CsV5Se8 in C2/m | r2SCAN | electrons per atom (filled shells, Cs 5p): 6.0 | band centre from the Fermi level (filled shells, Cs 5p): -9.02 eV | electrons per atom (filled shells, V 3d): 3.7 | band centre from the Fermi level (filled shells, V 3d): -2.05 eV | electrons per atom (filled shells, Se 4p): 4.7 | band centre from the Fermi level (filled shells, Se 4p): -3.33 eV
Ba2Pt6ZnSi in R-3m | r2SCAN | electrons per atom (filled shells, Si 3p): 2.9 | band centre from the Fermi level (filled shells, Si 3p): -4.33 eV
triclinic AgPdO(PO$_{4}$) in P-1 | r2SCAN | electrons per atom (filled shells, Ag 4d): 9.8 | band centre from the valence band top (filled shells, Ag 4d): -1.76 eV | electrons per atom (filled shells, Pd 4d): 8.0 | band centre from the valence band top (filled shells, Pd 4d): -4.01 eV | electrons per atom (filled shells, P 3p): 1.1 | band centre from the valence band top (filled shells, P 3p): -6.34 eV
Y5ScAl6 in Immm | r2SCAN | electrons per atom (filled shells, Y 4d): 2.3 | band centre from the Fermi level (filled shells, Y 4d): -2.17 eV | electrons per atom (filled shells, Sc 3d): 1.9 | band centre from the Fermi level (filled shells, Sc 3d): -1.78 eV | electrons per atom (filled shells, Al 3p): 2.2 | band centre from the Fermi level (filled shells, Al 3p): -2.37 eV
orthorhombic Cs$_{3}$AsO$_{4}$ in Pnma | r2SCAN | electrons per atom (filled shells, Cs 5p): 5.9 | band centre from the valence band top (filled shells, Cs 5p): -6.94 eV | electrons per atom (filled shells, As 4s): 0.5 | band centre from the valence band top (filled shells, As 4s): -7.24 eV | electrons per atom (filled shells, As 4p): 1.2 | band centre from the valence band top (filled shells, As 4p): -3.55 eV
orthorhombic Rb$_{2}$BaInAs$_{2}$ in Pmc2$_{1}$ | r²SCAN+rVV10 | electrons per atom (filled shells, Rb 4p): 6.0 | band centre from the Fermi level (filled shells, Rb 4p): -13.03 eV | electrons per atom (filled shells, Ba 5p): 6.0 | band centre from the Fermi level (filled shells, Ba 5p): -13.79 eV | electrons per atom (filled shells, In 5s): 1.3 | band centre from the Fermi level (filled shells, In 5s): -5.62 eV
Sc4Zr3TaN8 in R-3m | r2SCAN | electrons per atom (filled shells, N 2p): 4.2 | band centre from the Fermi level (filled shells, N 2p): -4.94 eV
orthorhombic KAc$_{2}$UO$_{6}$ in Pnnm | r²SCAN+U | electrons per atom (filled shells, K 3p): 5.9 | band centre from the valence band top (filled shells, K 3p): -13.78 eV | electrons per atom (filled shells, Ac 6d): 1.1 | band centre from the valence band top (filled shells, Ac 6d): -3.21 eV | electrons per atom (filled shells, Ac 5f): 0.4 | band centre from the valence band top (filled shells, Ac 5f): -2.62 eV
triclinic V$_{3}$O$_{2}$F$_{6}$ in P-1 | r²SCAN+U | electrons per atom (filled shells, V 3d): 2.9 | band centre from the valence band top (filled shells, V 3d): -3.04 eV | electrons per atom (filled shells, O 2p): 4.9 | band centre from the valence band top (filled shells, O 2p): -4.18 eV | electrons per atom (filled shells, F 2p): 5.6 | band centre from the valence band top (filled shells, F 2p): -5.24 eV
orthorhombic Mg$_{8}$CoAg$_{2}$ in Immm | r2SCAN | electrons per atom (filled shells, Co 3d): 8.0 | band centre from the Fermi level (filled shells, Co 3d): -2.17 eV | electrons per atom (filled shells, Ag 4d): 9.9 | band centre from the Fermi level (filled shells, Ag 4d): -5.54 eV
monoclinic CrTiVTe$_{4}$ in Cm | r2SCAN | electrons per atom (filled shells, Te 5s): 1.8 | band centre from the Fermi level (filled shells, Te 5s): -11.59 eV | electrons per atom (filled shells, Te 5p): 4.5 | band centre from the Fermi level (filled shells, Te 5p): -3.24 eV
cubic Cs$_{2}$RbZnF$_{6}$ in Fm-3m | r2SCAN | electrons per atom (filled shells, F 2p): 5.7 | band centre from the Fermi level (filled shells, F 2p): -1.76 eV
HfGaAl in Cmmm | r2SCAN | electrons per atom (filled shells, Hf 5d): 3.3 | band centre from the Fermi level (filled shells, Hf 5d): -2.43 eV | electrons per atom (filled shells, Ga 4s): 1.0 | band centre from the Fermi level (filled shells, Ga 4s): -6.99 eV | electrons per atom (filled shells, Ga 4p): 2.2 | band centre from the Fermi level (filled shells, Ga 4p): -3.53 eV
rhombohedral Ca$_{2}$Ni$_{6}$GeC in R-3m | r2SCAN | electrons per atom (filled shells, C 2p): 3.6 | band centre from the Fermi level (filled shells, C 2p): -5.65 eV
La8CuGa2 in C2/m | r2SCAN | electrons per atom (filled shells, Ga 4s): 1.2 | band centre from the Fermi level (filled shells, Ga 4s): -5.87 eV | electrons per atom (filled shells, Ga 4p): 2.1 | band centre from the Fermi level (filled shells, Ga 4p): -1.40 eV
rhombohedral LaInBr in R-3m | r²SCAN+rVV10 | electrons per atom (filled shells, La 5d): 1.9 | band centre from the valence band top (filled shells, La 5d): -2.74 eV | electrons per atom (filled shells, La 4f): 0.2 | band centre from the valence band top (filled shells, La 4f): -1.89 eV | electrons per atom (filled shells, In 5s): 1.0 | band centre from the valence band top (filled shells, In 5s): -5.82 eV